DFT results

Within r2SCAN+rVV10, one CO molecule in amorphous SiO2 (at one cell's bottleneck, in a ring of 9 Si and 9 O atoms, centred 2.56 Å from the nearest atom of the undisturbed glass, closest contact C to O 2.74 Å, at the transition state) (remark: a learned potential made the glass) is found to have a Bader charge of the molecule of -0.01 e, a bond length in the molecule of 1.136 Å, a largest displacement of an atom of the glass of 0.20 Å and a strain energy of the glass of 0.06 eV. An O atom (neighbours Zn at 2.03 Å (which has 4 O), In at 2.12 Å (6 O), In at 2.26 Å (6 O), In at 2.42 Å (5 O); 3.22 Å from the defect) at interstitial H (charge -1; as H on metal; nearest metals In at 1.8 Å, Zn at 1.9 Å, Zn at 2.1 Å, Zn at 2.3 Å and In at 3.2 Å) in amorphous InGaZnO4 (cooled at 3 K/ps) was studied in r2SCAN ΔSCF (remark: not checked against measurements; a learned potential made the glass; usually not the lowest form at this charge; includes a lasting rearrangement of the glass; without the cell's charged background, about 0.2 eV higher per unit of positive charge), where its core-level O 1s binding-energy shift (relative to its element's mean in the defect-free film) equals -0.22 eV. Within r²SCAN, a vacancy of O in theta-Al2O3 (space group C2/m) (in its lowest form at each charge) (remark: not checked against measurements) is found to have a lowest principal value of the elastic dipole (positive if it expands the crystal) (charge +2, Fermi level at the valence band top) of -1.1 eV, a middle principal value of the elastic dipole (positive if it expands the crystal) (charge +2, Fermi level at the valence band top) of -0.1 eV and a highest principal value of the elastic dipole (positive if it expands the crystal) (charge +2, Fermi level at the valence band top) of 10.9 eV. The reaction HfCl4 → HfCl3* + Cl* at a full inhibitor layer of pivalic acid (bound by tBuCOOH → C5H9O2* + ½ H2; 3.8 per nm²) on clean Ru(0001) (1.57 nm² cell) was studied in r2SCAN+rVV10 (remark: not checked against measurements; the top may be a constrained point on the way into the layer), where its transition-state energy (relative to the separated reactants) equals -0.35 eV and its shift of the transition-state energy by the inhibitor (inhibited less uninhibited surface, each at its best site) equals 2.47 eV. Within r2SCAN+rVV10, a freestanding rutile-type SnO2 (P42/mnm) nanosheet with (100) faces and a thickness of 6 cation layers (2×1 cell, with 1 × (O replaced by 2 Cl) on each face per 30 Å² cell) (remark: not checked against measurements) is found to have a spacing between cation layers 1 and 2 (counted from the surface, mean of both faces) of 2.392 Å, a spacing between cation layers 2 and 3 (counted from the surface, mean of both faces) of 2.383 Å and a spacing between cation layers 3 and 4 (counted from the surface, mean of both faces) of 2.380 Å. The reaction Hf(NMe2)4 → C8H23HfN4* + H* (by C-H scission; Hf(NMe2)4 = tetrakis(dimethylamido)hafnium) at a full inhibitor layer of diethyl sulfide (bound by Et2S → C4H9S* + ½ H2; 2.7 per nm²) on clean Cu(111) (1.48 nm² cell) was studied in optB88-vdW//r2SCAN+rVV10 (remark: not checked against measurements; a product has no bond to the surface, and might desorb; the inhibitors move aside, over an unknown barrier), where its reaction energy (from the separated reactants to the adsorbed products) equals 0.56 eV. A Mn_{Si} center in 3C-SiC (space group #216) (in its lowest form at each charge) was studied in HSE (remark: not checked against measurements), where its change in formation energy at a hydrostatic volume change of -1.5% (charge -1, Fermi level at the valence band top) equals 109 meV, its change in formation energy at a hydrostatic volume change of +1.5% (charge -1, Fermi level at the valence band top) equals -110 meV, its change in formation energy at -2% biaxial strain in the (001) plane in the most favourable orientation (charge -1, Fermi level at the valence band top) equals 2 meV, its change in formation energy at +2% biaxial strain in the (001) plane in the most favourable orientation (charge -1, Fermi level at the valence band top) equals -519 meV, its change in formation energy at -1% strain under uniaxial stress along [110] in the most favourable orientation (charge -1, Fermi level at the valence band top) equals -56 meV and its change in formation energy at +1% strain under uniaxial stress along [110] in the most favourable orientation (charge -1, Fermi level at the valence band top) equals -137 meV. Within r2SCAN+rVV10//rev-vdW-DF2, the reaction acac* → CH3C(O)CHC(CH2)O* + H* on Sc/Si-terminated ScSi(010) (axes c < a < b) (acac: acetylacetonate) (remark: not checked against measurements; the program warned about an electronic state) is found to have a reaction energy (each species adsorbed separately) of -0.55 eV. Within RPBE, the Σ17 (223)[1-10] symmetric tilt grain boundary in CsCl-type RhAl (remark: not checked against measurements) is found to have a grain boundary energy of 1.391 J/m². a trivalent silicon center bonded to one Si and two O atoms near the interface in SiO2-covered Si0.75Ge0.25(110) strained to match Si (1.4 Å into the amorphous SiO2 from interface 1, total charge 0, reaction: Si-H → H in one of that atom's back bonds) was studied in HISS (remark: one path at one site in one model; the bonds that change differ from those named; a lower spin state wasn't relaxed; the same calculation in HSE06 missed its lab check), where its forward barrier equals 2.91 eV and its reverse barrier equals 1.00 eV. gaseous CuCp(OH2)⁻ (doublet, in loosely held pieces, anion of: aqua(cyclopentadienyl)copper) was studied in ωB97X-D3(BJ), where its Hirshfeld charge on the Cu atom equals -0.20 e and its Hirshfeld spin population on the Cu atom equals 0.88. A top In atom (originally bonded to 5 O) carrying 3 Cl and 2 NH3 (the surface has 3 H on its O atoms) on In2O3 (bixbyite), (111) surface, no adsorbates (1.78 nm² cell) was studied in r2SCAN+rVV10, where its Bader charge of the In atom equals 1.80 e, its total Bader charge of the ligands equals -1.73 e, its outward displacement of the In atom equals 2.60 Å, its length of the In atom's shortest bond to the surface equals 2.17 Å and its number of the In atom's remaining bonds to the surface equals 1.